## cubic perovskite RbMgF3 in Pm-3m
HSE06's gap, shifted by Allen-Heine-Cardona theory (PBEsol) and a learned potential's expansion (of a structure that only it relaxed) results
computed band gap at 300 K: 8.58 eV